Relaxed structures from a DFT study of Ga on Al's site near the interface of Al2O3 on Al0.25Ga0.75N(0001)

They can include metastable forms and reference structures, such as a clean host or a free molecule. Learned potentials proposed many of the starting structures, and made any amorphous part.

A periodic cell (Al141Ga113H8N150O158, charge +1, net moment 1 μB), relaxed in HSE06:
570
Lattice="11.037 11.47 0 -11.92 11.47 0 -0.3357 -0.4538 23.5157" pbc="T T T"
N -8.438 12.362 0.015
N 3.042 12.36 0.019
N 5.128 14.654 0.045
N 2.529 4.005 0.123
N -0.534 4.798 0.12
N -3.643 5.498 0.071
N 0.794 10.095 0.067
N -6.354 14.65 0.056
N 2.08 15.471 0.114
N -0.979 16.273 0.125
N 0.356 21.572 0.069
N 0.35 1.689 0.207
N 4.695 6.303 0.241
N -4.567 8.598 0.187
N 6.91 8.606 0.209
N -0.096 13.16 0.206
N -3.208 13.873 0.157
N 8.277 13.872 0.159
N 4.261 17.764 0.204
N 1.722 7.087 0.287
N -1.447 7.848 0.328
N -7.542 9.334 0.251
N 3.939 9.335 0.264
N -2.37 10.925 0.325
N 9.108 10.925 0.338
N -5.394 11.638 0.322
N 6.087 11.643 0.324
N 1.285 18.557 0.285
N -1.877 19.325 0.345
N -4.097 16.982 0.47
Al -6.763 12.924 0.735
Al 4.723 12.938 0.733
Ga -9.746 13.655 0.729
Ga 1.736 13.653 0.726
Ga -4.608 15.111 0.742
Ga 6.899 15.194 0.691
Ga -1.01 3.012 0.758
Ga 1.212 5.259 0.81
Ga -1.916 6.004 0.811
Ga -4.947 6.767 0.78
Ga -8.916 10.631 0.762
Ga 2.554 10.633 0.766
Ga -0.529 11.342 0.81
Ga -1.448 14.476 0.768
Ga -7.612 15.936 0.79
Ga 3.873 15.938 0.766
Ga 0.79 16.726 0.811
Al 3.042 19.048 0.849
Ga -0.969 22.82 0.817
Ga 6.455 6.846 0.876
Al 3.458 7.589 0.867
Ga 0.341 8.359 0.858
Ga -2.822 9.094 0.899
Ga 8.663 9.108 0.922
Al -5.823 9.836 0.862
Al 5.648 9.86 0.876
Al -3.643 12.178 0.887
Al 7.834 12.197 0.89
Ga -2.263 17.509 0.889
Ga -0.075 19.843 0.867
N -0.972 2.975 2.71
N 4.306 4.497 2.743
N -4.965 6.803 2.735
N 3.383 7.569 2.749
N -5.828 9.895 2.747
N -8.934 10.674 2.722
N 2.541 10.674 2.725
N -6.758 12.869 2.678
N 4.72 12.87 2.676
N -9.774 13.645 2.703
N 1.703 13.644 2.701
N -1.414 14.447 2.714
N -4.532 15.197 2.72
N 6.947 15.2 2.689
N 3.865 15.965 2.726
N 2.949 19.035 2.735
N 1.231 5.307 2.762
N -1.876 6.018 2.765
N 6.499 6.821 2.801
N 0.381 8.313 2.798
N -2.764 9.095 2.815
N 8.716 9.096 2.832
N 5.649 9.901 2.759
N -0.54 11.376 2.752
N 10.941 11.376 2.757
N -3.686 12.158 2.762
N 7.791 12.158 2.766
N 0.791 16.776 2.761
N -2.3 17.496 2.816
N -0.053 19.785 2.803
Ga -7.618 9.37 3.35
Al -5.426 11.655 3.341
Al 6.051 11.665 3.347
Al -8.487 12.405 3.342
Al 2.993 12.406 3.34
Ga -6.303 14.664 3.342
Ga 5.189 14.67 3.322
Ga 2.105 15.448 3.349
Ga 0.356 1.705 3.359
Ga 2.534 3.98 3.354
Ga -0.54 4.752 3.384
Ga -3.656 5.507 3.358
Ga 4.722 6.289 3.387
Al 1.665 7.05 3.384
Ga -1.422 7.809 3.385
Ga -4.535 8.581 3.406
Ga 6.944 8.607 3.441
Ga 3.855 9.376 3.36
Ga 0.799 10.12 3.402
Ga -2.322 10.889 3.396
Ga 9.156 10.902 3.404
Ga -0.081 13.168 3.359
Ga -3.185 13.94 3.373
Ga 8.284 13.953 3.358
Ga -0.963 16.213 3.408
Ga -4.097 16.984 3.384
Ga 4.304 17.757 3.353
Al 1.237 18.519 3.381
Ga -1.851 19.299 3.415
Ga 0.364 21.596 3.405
N -5.403 11.651 5.24
N 6.074 11.654 5.246
N 0.307 1.726 5.315
N -2.701 2.48 5.315
N 2.537 3.979 5.303
N -0.557 4.71 5.342
N -3.673 5.547 5.312
N -6.688 6.317 5.309
N 4.783 6.318 5.331
N 1.657 7.038 5.28
N -1.45 7.84 5.335
N -7.644 9.39 5.298
N 3.834 9.391 5.307
N -10.657 10.132 5.347
N 0.82 10.13 5.346
N -2.311 10.841 5.346
N -8.521 12.371 5.256
N 2.958 12.37 5.256
N -0.133 13.194 5.314
N -3.14 13.948 5.322
N -6.282 14.687 5.291
N 5.199 14.687 5.279
N 2.099 15.449 5.299
N -4.113 17.019 5.327
N 1.219 18.508 5.277
N -4.495 8.564 5.355
N 6.984 8.572 5.379
N 9.168 10.844 5.352
N -0.993 16.178 5.356
N -1.888 19.317 5.353
Ga 2.09 2.195 5.948
Al -0.98 2.962 5.949
Ga -4.069 3.737 5.919
Ga 4.309 4.508 5.902
Ga -1.88 6.028 5.923
Al -4.952 6.808 5.91
Al 6.523 6.812 5.921
Ga -8.051 7.584 5.916
Ga 3.417 7.589 5.927
Ga 0.34 8.33 5.941
Al -2.749 9.087 5.932
Al 8.731 9.095 5.948
Ga -5.85 9.869 5.913
Ga 5.623 9.879 5.927
Al -8.93 10.634 5.925
Al 2.544 10.637 5.929
Ga -3.639 12.148 5.928
Ga 7.839 12.157 5.93
Ga -6.749 12.897 5.904
Ga 4.729 12.905 5.904
Ga 1.652 13.664 5.947
Ga -4.51 15.205 5.926
Ga 3.876 15.979 5.891
Ga -2.316 17.5 5.932
Ga -0.092 19.803 5.946
Ga -0.093 -0.076 5.967
Ga 1.215 5.256 5.955
Ga -0.536 11.39 5.964
Al -1.416 14.427 5.955
Ga 0.784 16.727 5.958
N 4.266 4.498 7.838
N -4.946 6.808 7.797
N 6.531 6.811 7.804
N -2.727 9.101 7.827
N 8.752 9.104 7.838
N -8.913 10.608 7.823
N 2.564 10.61 7.828
N 3.829 15.967 7.83
N -0.059 -0.048 7.921
N 2.055 2.23 7.923
N -0.982 2.908 7.859
N -4.043 3.703 7.87
N 1.248 5.228 7.929
N -1.862 6.014 7.864
N -8.045 7.624 7.866
N 3.428 7.626 7.876
N 0.346 8.318 7.888
N -5.894 9.877 7.859
N 5.582 9.881 7.87
N -0.501 11.42 7.92
N -3.636 12.176 7.884
N 7.841 12.179 7.887
N -6.761 12.915 7.852
N 4.717 12.919 7.854
N 1.617 13.699 7.921
N -1.419 14.376 7.86
N -4.484 15.173 7.872
N 0.812 16.698 7.929
N -2.301 17.485 7.868
N -0.091 19.788 7.889
Ga -6.72 6.299 8.414
Ga 4.755 6.302 8.417
Ga -4.518 8.618 8.437
Ga 6.959 8.623 8.444
Ga -6.296 14.706 8.436
Ga 5.185 14.708 8.441
Al 0.327 1.692 8.542
Al -2.731 2.453 8.462
Al 2.568 3.972 8.481
Ga -0.574 4.721 8.506
Ga -3.639 5.524 8.468
Ga 1.675 7.055 8.511
Ga -1.423 7.795 8.506
Al -7.622 9.379 8.466
Al 3.853 9.383 8.473
Ga -10.67 10.098 8.536
Ga 0.808 10.096 8.538
Ga -2.284 10.886 8.501
Ga 9.194 10.893 8.505
Ga -5.418 11.661 8.499
Ga 6.058 11.668 8.506
Ga -8.527 12.392 8.504
Ga 2.954 12.394 8.511
Al -0.109 13.159 8.542
Al -3.17 13.92 8.455
Al 2.134 15.44 8.477
Ga -1.01 16.19 8.504
Ga -4.08 16.997 8.467
Ga 1.241 18.526 8.507
Ga -1.861 19.268 8.507
N -2.702 2.472 10.344
N -6.708 6.277 10.333
N 4.769 6.28 10.334
N -3.138 13.943 10.333
N 2.651 3.98 10.39
N -3.667 5.536 10.416
N -4.538 8.697 10.371
N 6.938 8.7 10.376
N -7.622 9.413 10.362
N 3.854 9.415 10.368
N -2.262 10.884 10.449
N 9.215 10.887 10.449
N -6.317 14.74 10.368
N 5.165 14.74 10.377
N 2.216 15.448 10.384
N -4.108 17.01 10.412
N 0.301 1.682 10.491
N -0.603 4.7 10.477
N 1.694 7.027 10.484
N -1.416 7.76 10.452
N -10.628 10.045 10.499
N 0.852 10.043 10.502
N -5.453 11.674 10.46
N 6.022 11.678 10.466
N -8.554 12.36 10.47
N 2.929 12.361 10.48
N -0.132 13.149 10.49
N -1.039 16.17 10.472
N 1.257 18.5 10.477
N -1.855 19.233 10.45
Ga -4.073 3.716 10.92
Ga 1.233 5.199 10.893
Ga -4.514 15.188 10.898
Ga 0.8 16.67 10.879
Al -1.021 2.933 11.042
Al 4.383 4.562 10.978
Ga -4.973 6.865 10.956
Ga 6.504 6.867 10.956
Ga -7.979 7.597 10.969
Ga 3.495 7.599 10.969
Ga -2.731 9.107 10.999
Ga 8.749 9.11 10.996
Al -5.882 9.905 10.983
Al 5.594 9.911 10.988
Ga -3.634 12.164 11.047
Ga -6.795 12.978 11.007
Ga 4.684 12.983 11.028
Al -1.455 14.402 11.029
Al 3.945 16.03 10.984
Ga 2.082 2.227 11.053
Ga 0.34 8.255 11.144
Al -8.924 10.6 11.101
Al 2.554 10.602 11.11
Ga 7.841 12.162 11.06
Ga 1.648 13.699 11.062
Ga -0.098 19.726 11.139
Ga -1.94 6.011 11.17
Ga -11.979 11.287 11.181
Ga -0.498 11.285 11.183
Ga -2.378 17.482 11.159
H -3.588 12.218 12.588
H 7.881 12.188 12.599
O 1.156 4.981 12.723
O -4.872 7.343 12.722
O 6.604 7.348 12.721
O -6.142 9.898 12.723
O 5.333 9.912 12.729
O -4.585 14.826 12.723
O -7.177 16.23 12.743
O 0.742 16.457 12.706
O -7.593 7.473 12.77
O 3.883 7.482 12.771
O -2.404 8.955 12.821
O -7.181 13.471 12.822
O 6.899 14.832 12.753
O 4.301 16.223 12.751
O -2.845 20.432 12.817
O -1.07 2.974 12.869
O -8.885 10.783 12.896
O 2.593 10.784 12.907
O 4.304 13.482 12.85
O -1.502 14.435 12.853
O 1.869 2.408 12.978
O -2.471 6.109 13.007
O 0.238 7.869 13.047
O -0.238 10.719 12.99
O 1.445 13.893 12.983
O -2.907 17.589 12.99
O -0.194 19.341 13.04
O -0.68 22.196 12.989
Al -3.755 19.117 13.545
Al -3.315 7.643 13.554
Al -6.231 14.834 13.591
Al 5.255 14.846 13.629
Al 0.518 3.548 13.663
Al -6.148 8.286 13.689
Al 5.327 8.298 13.687
Al -3.16 14.291 13.709
Al 0.081 15.031 13.65
Al -2.716 2.848 13.751
Al 4.002 6.042 13.788
Al 0.839 6.366 13.783
Al -7.313 10.721 13.822
Al 4.167 10.741 13.837
Al 3.563 17.503 13.793
Al 0.415 17.838 13.766
Al -0.897 9.185 13.941
Al -1.339 20.657 13.937
Al -8.595 13.596 13.95
Al 2.889 13.624 13.983
Al -10.336 11.146 14.183
Al 1.15 11.138 14.184
O -0.363 5.365 14.606
O 2.417 6.166 14.645
O -3.212 12.738 14.621
O 8.261 12.749 14.629
O -0.785 16.804 14.565
O 1.98 17.635 14.645
O 6.977 8.563 14.744
Al -2.144 5.705 14.793
O -4.505 8.555 14.752
O -6.369 11.853 14.804
O 5.119 11.865 14.824
O -7.791 14.969 14.8
O 3.717 14.989 14.848
Al -2.566 17.166 14.76
O -6.367 6.774 14.914
O 5.111 6.78 14.91
O -7.23 9.296 14.86
O 4.252 9.307 14.866
O -1.883 7.599 14.99
O -8.811 12.137 14.981
O 2.678 12.144 14.991
O -5.227 14.35 15.037
O -2.904 15.422 14.99
O -2.302 19.072 14.965
O 0.452 0.794 15.073
O -2.447 3.954 15.054
O 0.759 9.638 15.125
O -1.988 10.185 15.113
O 9.489 10.192 15.113
O 0.019 12.259 15.061
O 6.258 14.377 15.09
O 0.317 21.112 15.117
Al -1.733 11.905 15.249
Al 9.737 11.914 15.262
O 0.842 3.351 15.4
Al -4.866 12.537 15.416
Al 6.616 12.554 15.441
O 0.421 14.807 15.386
O -3.95 5.848 15.537
O -4.382 17.323 15.518
Al -3.459 9.533 15.833
Al 8.014 9.545 15.827
Al -4.962 7.235 16.006
Al 6.523 7.238 15.991
Al -4.417 15.589 16.102
Al -3.97 4.136 16.185
Al -0.119 4.744 16.331
Al -7.396 12.207 16.336
Al -0.52 16.194 16.293
Al 2.359 6.345 16.414
O -4.204 10.999 16.396
O 7.285 11.007 16.41
Al 4.087 12.216 16.357
Al 1.932 17.813 16.413
Al -7.441 9.022 16.549
Al 0.125 13.385 16.549
Al -7.621 15.305 16.521
Al 0.552 1.933 16.555
Al 4.041 9.024 16.552
Al 3.919 15.319 16.59
O -8.956 8.095 16.732
O 2.527 8.093 16.737
O -2.14 17.156 16.742
O -1.158 1.282 16.785
O -1.728 5.691 16.829
Al 0.996 9.1 16.774
O -1.587 12.729 16.777
Al 0.562 20.577 16.762
O 0.748 6.139 16.879
Al -1.831 7.471 16.909
O 0.316 17.596 16.857
Al -2.259 18.946 16.866
O -3.488 8.173 16.981
O -5.764 12.797 17.017
O 5.721 12.795 17.044
O -3.916 19.642 16.961
O -8.108 13.718 17.114
O 3.382 13.725 17.139
O -6.026 15.857 17.103
O -6.166 7.942 17.224
O 5.33 7.948 17.222
O 5.494 15.88 17.236
O 3.261 5.092 17.276
O -0.667 8.773 17.305
O -7.527 10.652 17.294
O 3.964 10.652 17.304
O 2.833 16.574 17.291
O -1.101 20.243 17.288
O -0.642 14.875 17.534
O -0.199 3.412 17.558
O -3.413 15.152 17.588
O -2.983 3.7 17.672
Al -4.757 11.745 17.914
Al 6.73 11.741 17.934
Al -2.305 13.835 17.925
Al -1.864 2.382 17.955
O -10.399 12.808 18.009
O 1.072 12.795 18.007
O -9.921 9.802 18.363
O 1.571 9.798 18.366
Al -2.786 16.705 18.413
Al -2.401 5.244 18.561
O -3.436 12.57 18.634
O 8.053 12.563 18.652
Al -8.7 13.689 18.775
Al 2.822 13.699 18.816
O -2.199 18.539 18.805
O -1.753 7.121 18.87
Al -6.42 7.583 18.945
Al 5.076 7.586 18.939
Al -6.102 16.007 18.865
Al -1.625 20.703 18.946
Al -1.201 9.203 18.979
O -5.58 10.706 19.083
O 5.914 10.681 19.093
Al -10.395 11.384 19.105
Al 1.081 11.378 19.104
Al 5.443 16.016 19.054
O 2.103 3.593 19.224
Al 2.927 5.216 19.244
O -2.797 10.02 19.224
O 8.694 9.999 19.232
Al -7.4 10.565 19.208
Al 4.088 10.563 19.215
O -0.635 10.921 19.191
O 1.656 15.057 19.223
Al 2.479 16.687 19.241
O -1.074 22.408 19.175
Al 0.27 3.372 19.342
O 4.656 5.913 19.262
O -7.749 8.728 19.268
O 3.749 8.723 19.275
Al -0.173 14.827 19.322
O -4.449 16.629 19.311
O 4.2 17.39 19.306
O 1.689 6.556 19.372
O 1.226 18.027 19.355
O -0.926 2.068 19.49
O -0.84 4.845 19.504
Al 1.946 8.363 19.531
O -8.526 11.996 19.47
O 2.96 11.989 19.475
O -1.381 13.535 19.472
O -7.133 14.693 19.509
O 4.338 14.665 19.535
O -1.3 16.3 19.468
Al 1.487 19.83 19.523
O -3.955 5.119 19.578
Al -2.082 11.857 19.558
Al 9.404 11.868 19.576
Al -0.187 6.575 19.698
Al -4.377 9.604 19.724
Al 7.118 9.581 19.734
Al -0.645 18.035 19.666
O -4.998 8.017 19.813
O 6.498 7.987 19.837
O -0.351 19.889 19.944
O 0.12 8.426 19.96
O -10.342 11.126 21.019
O 1.141 11.12 21.021
Ga -4.314 16.521 21.143
O 0.548 3.539 21.224
O 3.08 5.028 21.18
O -7.507 10.528 21.189
O 3.982 10.527 21.197
O -5.214 13.502 21.201
O 6.263 13.47 21.229
O 0.087 15.004 21.216
O 2.591 16.511 21.173
O -9.452 8.586 21.342
O -2.649 12 21.289
O 8.84 11.992 21.298
O 2.042 8.584 21.352
O -8.503 13.678 21.428
O 2.953 13.671 21.429
Al -6.707 14.342 21.392
Al 4.775 14.326 21.42
O 5.341 16.149 21.425
O -1.14 17.748 21.438
O -2.553 3.766 21.482
Al -3.899 5.045 21.516
O -0.672 6.288 21.462
O 7.242 9.649 21.509
O -4.256 9.677 21.497
Al -8.74 11.847 21.547
Al 2.737 11.844 21.548
O -3.001 15.244 21.484
O -6.1 16.167 21.516
O -3.474 6.844 21.609
O -6.671 7.558 21.601
O 4.811 7.554 21.619
O -1.464 9.195 21.623
Al 0.468 9.517 21.63
O -1.903 20.655 21.648
Al 0.025 20.993 21.636
Al -0.895 4.467 21.718
Al 1.789 15.025 21.741
Al -1.327 15.943 21.728
O -3.926 18.27 21.683
Al 2.242 3.556 21.753
Al -4.868 7.993 21.757
Al 6.598 7.989 21.785
Al -3.613 13.489 21.78
Al 7.879 13.51 21.78
Al 4.467 5.82 21.898
Al -7.824 8.92 21.897
Al 3.657 8.926 21.913
Al 4.016 17.281 21.851
Al -1.863 7.458 22.016
Al -2.741 10.39 22.02
Al 8.743 10.391 22.035
Al -2.29 18.926 22.039
H 0.007 1.213 22.703
H -0.438 12.684 22.703
H 1.355 6.662 22.785
H -5.704 11.156 22.814
H 5.777 11.172 22.816
H 0.926 18.13 22.782
